First-principles data

We ran r2SCAN+SOC on ordered Cd<sub>0.5</sub>Zn<sub>0.5</sub>SiSb<sub>1.5</sub>P<sub>0.5</sub> in P1 and found that its energy of mixing from CdZnSi2P4 and CdZnSi2Sb4 in the I-4 structure is 28.78 meV/atom.